We ran HSE06 on ZnCa3O (Pm-3m) ((110) biaxial strain, ε = -1%) and found that its DOS near EF (about ±0.2 eV) is 0.442 states/eV per atom, its strain energy is 1.226 meV/atom and its mean in-plane stress σ∥ (positive = tensile) is -0.964 GPa. When WP (tungsten phosphide) (P63/mmc) is calculated with r2SCAN, the DOS near EF (about ±0.2 eV) is 0.902 states/eV per atom, the mean Fermi speed is 4.396 10⁵ m/s and the energy per atom referenced to the Pnma structure is 653.7 meV/atom. We ran LDA on MoTaN2 (Pmma) and found that its DOS near EF (about ±0.2 eV) is 0.459 states/eV per atom. We ran HSE06 on CdMg5 (Amm2) (remark: doubtful) and found that its DOS near EF (about ±0.2 eV) is 0.292 states/eV per atom. We ran PBEsol on SrPd2CdAl (I-4m2) and found that its DOS near EF (about ±0.2 eV) is 0.439 states/eV per atom, its GH is 20.55 GPa, its polycrystalline Young's modulus (Hill) is 56.68 GPa, its elastic stiffness c11 is 95.76 GPa, its elastic stiffness c12 is 56.65 GPa and its elastic stiffness c13 is 74.55 GPa. When Ti2NiZn5 (I4/mmm) (-0.5% biaxial strain in the (110) plane) is calculated with HSE06, the DOS near EF (about ±0.2 eV) is 0.480 states/eV per atom, the strain energy is 0.252 meV/atom and the mean in-plane stress σ∥ (positive = tensile) is -0.580 GPa. We ran PBEsol on Sc2SiSe (R-3m) (uniaxial [11-20] strain of -1.5%) and found that its DOS near EF (about ±0.2 eV) is 0.290 states/eV per atom, its mean Fermi speed is 4.644 10⁵ m/s, its strain energy is 1.178 meV/atom and its σ (uniaxial, tension positive) is -1.105 GPa. We ran PBEsol+SOC on AlTaNb2 (P4/mmm) and found that its DOS near EF (about ±0.2 eV) is 0.669 states/eV per atom. We ran LDA on Ti4FeRh (P4/mmm) and found that its DOS near EF (about ±0.2 eV) is 0.867 states/eV per atom. When BiIn2Cu6Sb (P-6m2) is calculated with rSCAN (remark: doubtful: the k-mesh, or the interpolation on it, may be too coarse), the DOS near EF (about ±0.2 eV) is 0.399 states/eV per atom. When Pt5AgSe (P4/mmm) is calculated with r²SCAN+rVV10, the DOS near EF (about ±0.2 eV) is 0.510 states/eV per atom. When Hg2Pb3Te5 (R-3m) is calculated with r²SCAN+rVV10, the DOS near EF (about ±0.2 eV) is 0.181 states/eV per atom. We ran r2SCAN on ordered ScTe0.5S0.5 (R3m) (remark: doubtful: the k-mesh, or the interpolation on it, may be too coarse) and found that its DOS near EF (about ±0.2 eV) is 0.225 states/eV per atom and its mean Fermi speed is 2.816 10⁵ m/s. When AlAuW2 (I4/mmm) is calculated with WC, the DOS near EF (about ±0.2 eV) is 0.653 states/eV per atom and the mean Fermi speed is 4.232 10⁵ m/s. We ran v2-sregTM on MoSn2S2Se4 (C2/m) and found that its DOS near EF (about ±0.2 eV) is 0.337 states/eV per atom and its largest on-site spin moment is 1.438 μ_B. When SiSe2 (silicon diselenide) (P63/mmc) is calculated with rev-vdW-DF2 (remark: doubtful), the DOS near EF (about ±0.2 eV) is 0.433 states/eV per atom.